First-principles data

Formula; Space group; Theory; Shear modulus (Hill average) [GPa]; Young's modulus (Hill average) [GPa]
monoclinic Zn₃In₂Si₃N₈; Pm; PET-OMAD-S (machine-learned potential); 81.43; 210.1